Calculated properties

| crystal | space group | system | method | remark | result |
|---|---|---|---|---|---|
| CH3CH2OH adsorbed on Ru(0001) precovered with 1,5-cyclooctadiene at 1.3 molecules per nm² | - | 1.59 nm² cell, cod: 1,5-cyclooctadiene | r2SCAN+rVV10//rev-vdW-DF2 | the same calculation in rev-vdW-DF2 missed its lab check on clean surfaces; the clean surface's cell may differ in width; it binds differently on the clean surface | ΔΔE_ads vs. clean surface (positive = weaker binding) 0.20 eV |
| single palladium adatom at the B-type step edge, with its triangular microfacet, on rhodium (111) | - | - | transition-state theory on RPBE with PBEsol's prefactor | the same calculation in r2SCAN+rVV10 missed its lab check on barriers; the prefactor is assumed, and may be tenfold off | k_ex,down per path (T = 25 °C) 33 s⁻¹; k_ex,down per path (T = 100 °C) 4600 s⁻¹; k_ex,down per path (T = 250 °C) 1.3e+06 s⁻¹; k_ex,down per path (T = 400 °C) 3e+07 s⁻¹ |
| cubic Y2O3 | Ia-3 | Ni on Y's site, charge 0, spin 1/2, on the Y site with 6 O at a mean 2.28 Å, about Ci symmetry, nucleus: Y with 6 O at 2.23 to 2.34 Å, 3.96 Å from the atom with the most spin, mean of 2 alike | HSE | hardly checked against measurements for such a metal; the isotropic part lacks core polarization | isotropic part of the ⁸⁹Y hyperfine tensor 0.43 MHz; Y-89 axial HFCC b (A∥ = a_iso + 2b) 0.29 MHz |
| ZrSiO4 | I41/amd | Ge migration by the interstitial mechanism, path: the lowest for long-range travel along one line, charge +4 | r²SCAN | depends on the cell's size; a rival form or path lies close; not checked against measurements | minimum eigenvalue of ΔP_ij = P_ij(saddle) − ⟨P_ij(ground state)⟩, averaged over orientations, P being the elastic dipole tensor (positive for expansion) -10.7 eV; intermediate principal value of the saddle-point elastic dipole tensor relative to the orientation-averaged ground state (positive = expansive) -8.3 eV; ΔP_max, largest principal elastic dipole of the transition state after subtracting the orientation-averaged ground-state dipole (positive for dilatation of the crystal) 4.6 eV |
| germanium | - | Ta interstitial (Ta_i), at the chemical-potential limit giving the lowest formation energy, Δμ(Ta) = -0.67 eV (elemental reference) | r2SCAN with HSE06 band edges | an unsure finite-size correction; a lower state may be missing; not checked against measurements | energy of formation for net charge -1 with the electron chemical potential at the VBM 5.89 eV |
| c-boron nitride | - | Sr dopant on a B site (SrB) | HSE | this charge state isn't settled | nearest-neighbor Sr-N distance (charge state -1) 2.01 Å; distance of the Sr atom from the lattice site, charge -1 0.03 Å |
| bare W(110) | - | surface W atom (bonded to 10 W, and to O and Cu of the adsorbate; level with the adsorbate-free surface's top heavy atom) beside the adsorbed product of the step Cu(acac)2 → Cu(acac)* + acac*, coverage 0.88 per nm² | PBEsol ΔSCF on r2SCAN+rVV10 geometries | its lab check passed, but had no case like this; the product may have lower forms | W 4f7/2 binding energy (referenced to the Fermi level, calibrated to one measured line) 31.35 eV; E_B(W 4f7/2) − E_B(substrate W 4f7/2) -0.04 eV |
| hydroxylated α-Al2O3(0001) surface with 15.3 bridging OH groups per nm² | - | band of the symmetric C-H stretch of CH2 bonded to C and Ru (2 modes per cell) at the reacting site after the step Ru(dmbd)(CO)3 → Ru(dmbd)(CO)2* + CO (dmbd = 2,3-dimethylbutadiene), cell covering 1.4 square nanometres | rev-vdW-DF2 | not checked against measurements; the product may have lower forms | out-of-plane IR intensity per cell 1.8 km/mol |
| gaseous Fe(CO)4(NCMe) | - | name: (acetonitrile)tetracarbonyliron | G0W0@ωB97X-D3(BJ)//ωB97X-D3(BJ) | not checked against measurements | negative of the energy of occupied level 1 relative to vacuum, counted from the highest, degenerate levels grouped 7.2 eV; negative of the energy of occupied level 2 relative to vacuum, counted from the highest, degenerate levels grouped 8.4 eV; negative of the energy of occupied level 3 relative to vacuum, counted from the highest, degenerate levels grouped 13.4 eV; negative of the energy of occupied level 4 relative to vacuum, counted from the highest, degenerate levels grouped 14.1 eV; negative of the energy of occupied level 5 relative to vacuum, counted from the highest, degenerate levels grouped 14.5 eV; negative of the energy of occupied level 6 relative to vacuum, counted from the highest, degenerate levels grouped 15.0 eV |
| InSb (F-43m) with S replacing 1.56% of the Sb atoms (2.3×10²⁰ cm⁻³) | - | periodically repeated neutral impurity, at the pure host's r2SCAN+rVV10 lattice constants, SOC not included | TASK on r2SCAN geometries | the same calculation in HSE06 missed its lab check | rigid-band blue shift of the absorption edge of the undoped host at the same electron density 0.963 eV; optical effective mass of the undoped host in the rigid-band approximation at the same electron concentration 0.175 mₑ; bare plasma energy for the same number of electrons in the rigid bands of the undoped host 1.33 eV |
| InP(110) (clean surface) | - | surface In atom (bonded to 3 P, and to N of the adsorbate; 0.3 Å below the adsorbate-free surface's top heavy atom) beside intact adsorbed HfCp(NMe2)3, coverage 0.68 × 10¹⁴ cm⁻² | PBEsol ΔSCF on r2SCAN+rVV10 geometries | its lab check passed, but had no case like this; its calibration, in a metal, may not carry over | BE(In 3d5/2) relative to E_vac of the surface prior to adsorption (single-line experimental calibration) 449.01 eV |
| α-cristobalite SiO2(101) slab bearing 4.9 single silanols (≡Si-OH) per square nanometer of surface | - | band of the C-C stretch of CH2 bonded to C and N (2 modes per cell) at the reacting site after the step O-H* + SiMe3(NC4H8) → O-SiMe2(NC4H8)* + CH4, cell covering 1.6 square nanometres | r2SCAN+rVV10 | the product may have lower forms | avg. bond length (stretching bonds) 1.534 Å; Cartesian force constant of the bonded pair projected onto the bond axis 16.2 eV/Å²; relative contribution of the named vibration to the band 20 % |